DFT results

Within r2SCAN+rVV10 with HSE06 band edges, cubic BAs (110) on rhombohedral Al$_{2}$O$_{3}$ (01$\bar{1}$2) is found to have an E$_{v}$(BAs) - E$_{v}$(Al$_{2}$O$_{3}$) of 4.72 eV and an E$_{c}$(BAs) - E$_{c}$(Al$_{2}$O$_{3}$) of -1.72 eV. cubic TiPtSn (110) with a cubic K$_{2}$SiF$_{6}$ (110) overlayer was studied in r2SCAN+rVV10, where its ideal work of separation (W$_{sep}$) equals 0.432 J/m², its shortest interatomic distance across the interface equals 2.07 angstrom and its interface dipole Δ equals -1.26 eV. Within r2SCAN+rVV10 with HSE06 band edges, the tetragonal TiAl$_{3}$ (112)/β-TeO$_{3}$ (01$\bar{1}$2) contact (remark: this method failed a lab check: a barrier's change between two metals on one substrate) is found to have an n-SBH of -0.255 eV and a p-SBH of 3.40 eV. cubic AgSbF$_{6}$ (110) on cubic Si (110) was studied in r2SCAN+rVV10 with HSE06 band edges, where its E$_{v}$(AgSbF$_{6}$) - E$_{v}$(Si) equals -1.34 eV and its E$_{c}$(AgSbF$_{6}$) - E$_{c}$(Si) equals 0.878 eV. monoclinic Ge$_{2}$LaTc$_{2}$ [C2/m] was studied in DFT-r2SCAN, where its energy released on reaction with solid magnesium equals 0.40 eV per Mg atom and its relative mass increase Δm/m$_{0}$ for the first Mg uptake step equals 5.7 %. Within r2SCAN+rVV10, trigonal SiO$_{2}$ (10$\bar{1}$0) with a rhombohedral RbSmS$_{2}$ (10$\bar{1}$4) overlayer is found to have a shortest interatomic distance across the interface of 2.09 angstrom. hcp Os (10$\bar{1}$1) with a hexagonal Ru (10$\bar{1}$1) overlayer, lattice match 3 was studied in r2SCAN+rVV10, where its ideal work of separation (W$_{sep}$) equals 7.75 J/m², its shortest interatomic distance across the interface equals 2.64 angstrom and its contact potential across the interface equals -0.362 eV. rhombohedral TlErS$_{2}$ (0001) on orthorhombic LiC (101) was studied in r2SCAN+rVV10 with HSE06 band edges (remark: 4f levels left out), where its E$_{v}$(TlErS$_{2}$) - E$_{v}$(LiC) equals 2.50 eV and its E$_{c}$(TlErS$_{2}$) - E$_{c}$(LiC) equals -0.332 eV. BP (001) contacted by VSi$_{2}$ was studied in DFT-r2SCAN, where its γ$_{int}$ equals 1.98 J/m². The (113) surface plane of tetragonal AsCuHfSi [P4/nmm] was studied in DFT-r2SCAN, where its surface energy equals 1.50 J/m². Within r2SCAN+rVV10 with HSE06 band edges, P63/mmc BaAgSb(10-10) on P42/mnm MgTa2O6(100) is found to have an E$_{v}$(BaAgSb) - E$_{v}$(MgTa$_{2}$O$_{6}$) of 4.66 eV and an E$_{c}$(BaAgSb) - E$_{c}$(MgTa$_{2}$O$_{6}$) of 0.571 eV. Within r2SCAN+rVV10 with HSE06 band edges, Fm-3m MgO(100) on P-4m2 AlInAs2(001) [zincblende (100)] is found to have an E$_{v}$(MgO) - E$_{v}$(AlInAs$_{2}$) of -2.67 eV and an E$_{c}$(MgO) - E$_{c}$(AlInAs$_{2}$) of 2.63 eV. Within DFT-r2SCAN, the (201) surface plane of tetragonal AlF$_{3}$ (aluminum fluoride) [P4/nmm] is found to have a surface energy of 1.27 J/m². Within r2SCAN+rVV10, ZrSeS on WSeS is found to have an E$_{b}$ of 15.4 meV/Å^2, a van der Waals gap of 3.36 angstrom and an interface dipole Δ of 0.0370 eV. Within r2SCAN+rVV10 with HSE06 band edges, cubic SrZrO$_{3}$ (100) on cubic Ge (110), lattice match 4 is found to have an E$_{v}$(SrZrO$_{3}$) - E$_{v}$(Ge) of -3.03 eV and an E$_{c}$(SrZrO$_{3}$) - E$_{c}$(Ge) of 1.15 eV. Within r2SCAN+rVV10 with HSE06 band edges, Fd-3m La2Zr2O7(110) on P-4m2 HgCdTe2(112) [zincblende (110)] is found to have an E$_{v}$(La$_{2}$Zr$_{2}$O$_{7}$) - E$_{v}$(HgCdTe$_{2}$) of -1.89 eV and an E$_{c}$(La$_{2}$Zr$_{2}$O$_{7}$) - E$_{c}$(HgCdTe$_{2}$) of 3.22 eV.